## short-circuited TaN(001)/Hf0.5Zr0.5O2(001)/TaN(001) heterostructure with Hf0.5Zr0.5O2 in the polar orthorhombic phase (Pca2_1), 8-cation-layer ordered-alloy film, NaCl-type TaN coherently strained to it, single domain, atomically abrupt interfaces, cubic fluorite as the polarization reference
TASK on r2SCAN+rVV10 geometries results
remark: the same calculation in r2SCAN+rVV10 missed its lab check; the electrode is strained by up to 6.9%; includes any change in the interface's bonding
change in the electron barrier on polarization switching (pointing away from the electrode minus toward it): 0.61 eV

## amorphous GaZnO_x (Ga/Zn = 1/2), Zn atom (bonded to 4 O; 3.45 Å from the defect) at interstitial H (charge -1; as a hydroxyl; nearest metals Zn at 2.2 Å, Zn at 2.4 Å, Zn at 2.4 Å, Zn at 2.5 Å and Zn at 2.6 Å)
LAK on r2SCAN geometries results
remark: such values missed their lab check; a learned potential made the glass; metals trap two of the electrons, and in HSE06 such forms are almost never as stable as charge +1; includes a lasting rearrangement of the glass
quadrupole coupling C_Q of ⁶⁷Zn: 24.2 MHz

## ruthenium on Mo sites in the tetragonal MoSi2(110) / Ti-terminated TiN(111) coincidence interface, one solute per 0.71 nm² of interface, lattice-matched at 4:9 surface cells with a 0.1° twist, mismatch strain of 0.9% and 0.6% taken up by TiN
PBEsol results
remark: the same calculation in r2SCAN missed its lab check; an idealized interface, with no sites tried inside the TiN; the conductor would break within itself first
Rice-Wang change in the work of separation per solute atom (negative if embrittling) (solute on the TiN fracture surface): 2.32 eV

## wurtzite GaN, Fe-B pair (Fe_Ga–B_Ga), spin magnetic moments of 5 and 4 μB in charge states 0 and -1, respectively
HSE06 results
remark: such values missed their lab check
emission width at 0 K (hole capture at charge -1): 0.45 eV

## β-SiC, H-vacancy pair (H_i–v_Si), lowest-energy structure taken separately for each charge
HSE06 results
remark: the spin is unsure; not checked against measurements
lowest principal value of the elastic dipole (positive if it expands the crystal) (charge 0): 4.3 eV
middle principal value of the elastic dipole (positive if it expands the crystal) (charge 0): 6.2 eV
highest principal value of the elastic dipole (positive if it expands the crystal) (charge 0): 7.2 eV

## cubic Sc2O3, interstitial H (H_i), spin magnetic moments of 0 and 1 μB in charge states +1 and 0, respectively
r2SCAN results
remark: one charge is never the lowest (negative U); one vibration describes it poorly; such barriers missed their lab check, and real ones can be far lower
classical capture barrier from the configuration-coordinate curves (hole capture at charge 0): 0.00 eV

## amorphous InGaO_x (In/Ga = 1/5), O atom (bonded to 3 Ga; 3.81 Å from the defect) at an O vacancy holding two H (charge +2; as one H on metal and a hydroxyl; the missing O was bonded to 1 In and 2 Ga; nearest metals Ga at 1.8 Å, Ga at 1.9 Å, In at 2.3 Å, Ga at 3.1 Å and Ga at 3.3 Å)
r2SCAN results
remark: such values missed their lab check; a learned potential made the glass
quadrupole coupling C_Q of ¹⁷O: 6.01 MHz
field-gradient asymmetry η: 0.07

## gaseous InEt2, name: diethylindium
binary-encounter-Bethe (BEB) theory on Hartree-Fock orbitals with an ωB97M-V threshold results
remark: this method missed its lab check
peak total electron-impact ionization cross section: 16.0 Å²